Calculated properties

formula, symmetry, theory, result
Cs₂U₂S₅, Cmce, r2SCAN+rVV10, average Bader volume per Cs atom 35.9 Å3; average Bader volume per U atom 19.0 Å3; average Bader volume per S atom 27.4 Å3
Y₅Pt₂, C2/c, r2SCAN, average Bader volume per Y atom 21.4 Å3; average Bader volume per Pt atom 42.0 Å3
Mg₂Ni₃As, P6₃/mmc, r2SCAN, average Bader volume per Mg atom 5.6 Å3; average Bader volume per Ni atom 16.5 Å3; average Bader volume per As atom 19.5 Å3
LiSr₃NbO₆, R3̄c, r2SCAN, average Bader volume per Li atom 3.6 Å3; average Bader volume per Sr atom 16.6 Å3; average Bader volume per Nb atom 8.7 Å3; average Bader volume per O atom 15.5 Å3
CsKPbSe₂, C2/m, r2SCAN+rVV10, average Bader volume per Cs atom 41.0 Å3; average Bader volume per K atom 23.4 Å3; average Bader volume per Pb atom 36.3 Å3; average Bader volume per Se atom 44.8 Å3
Na2MnI2Cl2, C2/m, r2SCAN+U+rVV10, average Bader volume per Na atom 9.6 Å3; average Bader volume per Mn atom 12.9 Å3; average Bader volume per I atom 50.0 Å3; average Bader volume per Cl atom 33.6 Å3
TiPtSi, Pnma, r2SCAN, average Bader volume per Ti atom 10.1 Å3; average Bader volume per Pt atom 21.2 Å3; average Bader volume per Si atom 12.9 Å3
K₂PbBr₆, P2₁/c, r2SCAN+rVV10, average Bader volume per K atom 22.1 Å3; average Bader volume per Pb atom 18.5 Å3; average Bader volume per Br atom 38.8 Å3
Sr3CuGe2, Pnma, r2SCAN, average Bader volume per Sr atom 22.6 Å3; average Bader volume per Cu atom 21.8 Å3; average Bader volume per Ge atom 42.3 Å3
Tl₃Y₂BiSe₆, C2/m, r2SCAN+rVV10, average Bader volume per Tl atom 30.5 Å3; average Bader volume per Y atom 15.4 Å3; average Bader volume per Bi atom 23.5 Å3; average Bader volume per Se atom 33.5 Å3
Cs₃TlMg₂I₈, P3̄m1, r2SCAN+rVV10, average Bader volume per Cs atom 45.0 Å3; average Bader volume per Tl atom 30.8 Å3; average Bader volume per Mg atom 7.0 Å3; average Bader volume per I atom 61.2 Å3
BaBiO(BO₃), C2/m, r2SCAN, average Bader volume per Ba atom 24.2 Å3; average Bader volume per Bi atom 20.2 Å3; average Bader volume per B atom 1.6 Å3; average Bader volume per O atom 15.9 Å3
LiAg₂AsO₄, I4̄, r2SCAN, average Bader volume per Li atom 3.0 Å3; average Bader volume per Ag atom 19.3 Å3; average Bader volume per As atom 7.5 Å3; average Bader volume per O atom 14.1 Å3
strontium hexafluorosilicate, R3̄, r2SCAN, average Bader volume per Si atom 2.3 Å3; average Bader volume per Sr atom 17.7 Å3; average Bader volume per F atom 14.9 Å3
Cs2GeOSeS, C2/m, r2SCAN+rVV10, average Bader volume per Cs atom 39.8 Å3; average Bader volume per Ge atom 12.2 Å3; average Bader volume per O atom 19.3 Å3; average Bader volume per Se atom 43.3 Å3; average Bader volume per S atom 37.2 Å3
Zr₃N₂, P3̄m1, r2SCAN, average Bader volume per Zr atom 15.8 Å3; average Bader volume per N atom 12.5 Å3
YP₂, P2₁/c, r2SCAN, average Bader volume per Y atom 14.7 Å3; average Bader volume per P atom 22.4 Å3
Ba₄SnBi, I4₁/amd, r2SCAN, average Bader volume per Ba atom 37.1 Å3; average Bader volume per Sn atom 76.2 Å3; average Bader volume per Bi atom 71.7 Å3
strontium manganate(VI), P2₁/c, r2SCAN+U, average Bader volume per Sr atom 16.4 Å3; average Bader volume per Mn atom 7.3 Å3; average Bader volume per O atom 15.4 Å3
Y₂ScPd₂, P4/mbm, r2SCAN, average Bader volume per Y atom 16.9 Å3; average Bader volume per Sc atom 18.6 Å3; average Bader volume per Pd atom 30.7 Å3
C₁₇H₁₆O₃S, P1̄, r2SCAN+rVV10, average Bader volume per C atom 10.3 Å3; average Bader volume per H atom 6.6 Å3; average Bader volume per O atom 16.3 Å3; average Bader volume per S atom 6.7 Å3
Na₂ZnO₂, P2₁/c, r2SCAN, average Bader volume per Na atom 8.8 Å3; average Bader volume per Zn atom 11.4 Å3; average Bader volume per O atom 17.8 Å3
orthorhombic zinc monoarsenide, -, r2SCAN, average Bader volume per Zn atom 14.9 Å3; average Bader volume per As atom 24.0 Å3
ordered Mg₀.₅Cd₀.₅Se₀.₅S₀.₅, P3m1, r2SCAN+rVV10, average Bader volume per Mg atom 6.6 Å3; average Bader volume per Cd atom 20.8 Å3; average Bader volume per Se atom 42.0 Å3; average Bader volume per S atom 32.5 Å3
LaMgPt₂Ge₂, P3̄m1, r2SCAN, average Bader volume per La atom 21.9 Å3; average Bader volume per Mg atom 5.5 Å3; average Bader volume per Pt atom 26.1 Å3; average Bader volume per Ge atom 18.8 Å3
CsYMnTe₃, Cmcm, r2SCAN+rVV10, average Bader volume per Cs atom 39.2 Å3; average Bader volume per Y atom 16.3 Å3; average Bader volume per Mn atom 16.1 Å3; average Bader volume per Te atom 48.4 Å3
AmPt, Cmcm, r2SCAN, average Bader volume per Am atom 21.4 Å3; average Bader volume per Pt atom 25.7 Å3
Cs₂AuCl, Cmcm, r2SCAN+rVV10, average Bader volume per Cs atom 39.5 Å3; average Bader volume per Au atom 39.1 Å3; average Bader volume per Cl atom 39.4 Å3
AgHfVO₅, C2/c, r2SCAN, average Bader volume per Ag atom 20.3 Å3; average Bader volume per Hf atom 10.0 Å3; average Bader volume per V atom 7.5 Å3; average Bader volume per O atom 15.2 Å3
kagome metal potassium vanadium antimonide, -, r2SCAN+rVV10, average Bader volume per K atom 23.5 Å3; average Bader volume per V atom 11.7 Å3; average Bader volume per Sb atom 34.7 Å3
Ca₂ScNi₇P₃, I4̄m2, r2SCAN, average Bader volume per Ca atom 11.9 Å3; average Bader volume per Sc atom 9.6 Å3; average Bader volume per Ni atom 13.9 Å3; average Bader volume per P atom 17.7 Å3
24R-silicon carbide, -, r2SCAN, average Bader volume per Si atom 4.3 Å3; average Bader volume per C atom 16.4 Å3